Calculated properties

## AlN, oxygen atom occupying a nitrogen lattice site next to a silicon atom occupying an aluminum lattice site (ON–SiAl), charge +1, spin 1/2, about Cs symmetry, nucleus: Al with 4 N at 1.88 to 1.91 Å, 2.99 Å from the atom with the most spin, mean of 2 alike
DD-PBE0 on HSE06 geometries results
remark: this charge is never the stable one
²⁷Al quadrupolar coupling constant: 3.76 MHz
N↑ − N↓ in the atom's Voronoi cell: 0.008 electrons

## sapphire (Al2O3), fluorine atom occupying an oxygen lattice site next to a fluorine atom occupying an oxygen lattice site (FO–FO), charge -1, spin 1/2, about C1 symmetry, nucleus: Al with 1 F at 1.89 Å and 2 O at 1.89 to 1.93 Å, with the most spin
DD-PBE0 on HSE06 geometries results
remark: this charge is never the stable one
²⁷Al quadrupolar coupling constant: 13.7 MHz
N↑ − N↓ in the atom's Voronoi cell: 0.241 electrons

## ordered Hf0.5Zr0.5O2 (#7), aluminum atom occupying a zirconium lattice site next to a tungsten atom occupying a hafnium lattice site (AlZr–WHf), polar orthorhombic phase, Hf and Zr in alternate (001) planes, charge +2, spin 1/2, about C1 symmetry, nucleus: Al with 6 O at 1.92 to 1.99 Å, part of the defect, 1.93 Å from the atom with the most spin
DD-PBE0 on HSE06 geometries results
²⁷Al quadrupolar coupling constant: 3.30 MHz
N↑ − N↓ in the atom's Voronoi cell: -0.009 electrons

## C (#227), aluminum substitutional next to a beryllium substitutional (AlC–BeC), charge 0, spin 1/2, about Cs symmetry, nucleus: Al with 6 C at 1.87 to 2.22 Å and 1 Be at 1.94 Å, part of the defect, 1.97 Å from the atom with the most spin
PBEsol on HSE06 geometries results
remark: the sign means little, as η is near 1
²⁷Al quadrupolar coupling constant: 8.25 MHz